First-principles data

| Compound | Symmetry | System | Theory | Remark | Result |
|---|---|---|---|---|---|
| borophosphosilicate glass with three B and two P to 14 Si (modelled as Si28B6P4O75) | - | reaction B-O + HBr → B-Br + H-O of one molecule with one B-O bond, at one 1.37 Å bond picked for a low transition state, with the attacked B bonded to 3 O, and the leaving O to 1 B and 1 Si at an angle of 118° to the bond | r2SCAN+rVV10 | the glass is a bond-switching model; the attacked bond doesn't fully break | change in zero-point energy from the isolated gas molecule and empty glass to the transition state 0.06 eV; reaction-energy zero-point correction ΔZPE (free gas and pristine glass as reference) 0.13 eV |
| an O vacancy holding one H in amorphous In2O3 (in cells of 150 atoms) | - | mean over 9 sites with 4 In around the site, Fermi level at the conduction band minimum, against ½O2 and ½H2 | HSE06 | a learned potential made the glass; not checked against measurements | defect formation energy E^f[X^q] for q = +1 2.27 eV |
| reactant complex of the gas-phase silylation Cu(dmap)2 + SiH2Cl2 → Cu(SiHCl2)(dmap) + Hdmap | - | doublet; Hdmap: 1-dimethylamino-2-propanol, dmap: 1-dimethylamino-2-propoxide | ωB97X-D3(BJ) | - | fragment spin population of reactant 1 0.99 |
| monoclinic HfO2 | P21/c | Nb on Hf's site next to Sr on Hf's site, charge 0, spin 1/2, about C1 symmetry, nucleus: Hf with 7 O at 1.97 to 2.41 Å, 2.09 Å from the atom with the most spin | PBEsol on HSE06 geometries | this charge is never the stable one; the isotropic part lacks core polarization | Hf-177 isotropic HFCC -16.4 MHz; ¹⁷⁷Hf anisotropic hyperfine parameter b (A∥ = a + 2b) -0.93 MHz |
| reaction Cu(hfac)(vtms)(g) + Al(CH3)3(g) → Cu(s) + Al(hfac)(CH3)2(g) + vtms(g) + CH3(g) | - | hfac: hexafluoroacetylacetonate, vtms: vinyltrimethylsilane, SiC5H12 | r2SCAN+rVV10//rev-vdW-DF2 | this method missed its lab check, putting depositions too far uphill | electronic energy change of the reaction, ΔE -0.43 eV; ΔG_rxn (200 °C, each gas at 1 bar) -1.22 eV; ΔG_rxn (300 °C, each gas at 1 bar) -1.36 eV; ΔG_rxn (400 °C, each gas at 1 bar) -1.51 eV |
| the gas-phase ligand exchange Al(CH3CH(CH3)O)(CH3)2 + SiCl(CH3)3 → Al(CH3CH(CH3)O)(CH3)Cl + Si(CH3)4 | - | - | PBE0-D3(BJ)//ωB97X-D3(BJ) | not checked against measurements | ΔH‡(298 K) relative to separated reactants on the singlet surface 78.7 kJ/mol |
| cubic Y2O3 | - | Al dopant on an Y site paired with a N dopant on an O site, charge +2, spin 1/2, on the Y site with 6 O at a mean 2.28 Å, about C1 symmetry, nucleus: O with 1 N at 1.39 Å and 3 Y at 2.27 to 2.54 Å, 1.39 Å from the atom with the most spin | r2SCAN on HSE06 geometries | - | ¹⁷O quadrupolar coupling constant C_Q -11.4 MHz; N↑ − N↓ in the atom's Voronoi cell 0.177 electrons |
| (101)-oriented alpha-cristobalite SiO2 with 4.9 Q3 Si-OH surface sites per nm² | - | band of the Si-O stretch of OH bonded to Si (the higher in wavenumber of 2 such; 3 modes per cell) at the reacting site after the step O-SiMe3* + Sn(NMe2)4 → O-Sn(NMe2)3* + SiMe3(NMe2) (earlier: SiMe3(NMe2) binds at O-H and loses NMe2 as HNMe2), cell area 1.6 nm² | rev-vdW-DF2 | the product may have lower forms | average bond length for the stretching mode 1.625 Å |